First-principles data

Task: estimate the Boltzmann equation in PET-OMat, on a structure that the potential relaxed and DFT didn't result for MgMnO2 (R-3m) (temperature: 300).
Answer: MLIP-BTE ⟨κ<sub>lat</sub>⟩ at room temperature 12.56 W/(m·K), lattice thermal conductivity along the most conductive direction at room temperature from the Boltzmann transport equation with a machine-learned potential 13.11 W/(m·K), lattice contribution to the thermal conductivity at room temperature, minimized over direction (Boltzmann equation, ML interatomic potential) 11.46 W/(m·K), highest-to-lowest directional ratio of lattice thermal conductivity κ<sub>l</sub> at room temperature obtained by solving the BTE with a machine learning potential (MLP) 1.14, MLIP-BTE average κ<sub>lat</sub> at room temperature with no isotope scattering 12.72 W/(m·K) and MLIP-predicted mean relative line width of the phonon modes at room temperature from the Peierls-Boltzmann equation 2.30 %

Task: estimate the Boltzmann equation in PET-MAD, on a structure that the potential relaxed and DFT didn't result for AuRhS2 (R-3m) (temperature: 300).
Answer: MLIP-BTE ⟨κ<sub>lat</sub>⟩ at room temperature 28.87 W/(m·K), lattice thermal conductivity along the most conductive direction at room temperature from the Boltzmann transport equation with a machine-learned potential 36.46 W/(m·K), lattice contribution to the thermal conductivity at room temperature, minimized over direction (Boltzmann equation, ML interatomic potential) 25.08 W/(m·K), highest-to-lowest directional ratio of lattice thermal conductivity κ<sub>l</sub> at room temperature obtained by solving the BTE with a machine learning potential (MLP) 1.45, MLIP-BTE average κ<sub>lat</sub> at room temperature with no isotope scattering 28.97 W/(m·K) and MLIP-predicted mean relative line width of the phonon modes at room temperature from the Peierls-Boltzmann equation 0.70 %

Task: estimate the Boltzmann equation in PET-MAD, on a structure that the potential relaxed and DFT didn't result for Cd3Sb2O8 (I41/a) (temperature: 300).
Answer: MLIP-BTE ⟨κ<sub>lat</sub>⟩ at room temperature 1.53 W/(m·K), lattice thermal conductivity along the most conductive direction at room temperature from the Boltzmann transport equation with a machine-learned potential 1.56 W/(m·K), lattice contribution to the thermal conductivity at room temperature, minimized over direction (Boltzmann equation, ML interatomic potential) 1.52 W/(m·K), highest-to-lowest directional ratio of lattice thermal conductivity κ<sub>l</sub> at room temperature obtained by solving the BTE with a machine learning potential (MLP) 1.03, MLIP-BTE average κ<sub>lat</sub> at room temperature with no isotope scattering 1.53 W/(m·K) and MLIP-predicted mean relative line width of the phonon modes at room temperature from the Peierls-Boltzmann equation 4.20 %

Task: estimate the Boltzmann equation in PET-MAD, on a structure that the potential relaxed and DFT didn't result for the magnesium aluminum tantalum oxide Mg<sub>2</sub>AlTaO<sub>6</sub> (No. 146) (temperature: 300).
Answer: MLIP-BTE ⟨κ<sub>lat</sub>⟩ at room temperature 7.21 W/(m·K), lattice thermal conductivity along the most conductive direction at room temperature from the Boltzmann transport equation with a machine-learned potential 8.08 W/(m·K), lattice contribution to the thermal conductivity at room temperature, minimized over direction (Boltzmann equation, ML interatomic potential) 5.46 W/(m·K), highest-to-lowest directional ratio of lattice thermal conductivity κ<sub>l</sub> at room temperature obtained by solving the BTE with a machine learning potential (MLP) 1.48, MLIP-BTE average κ<sub>lat</sub> at room temperature with no isotope scattering 7.23 W/(m·K) and MLIP-predicted mean relative line width of the phonon modes at room temperature from the Peierls-Boltzmann equation 1.87 %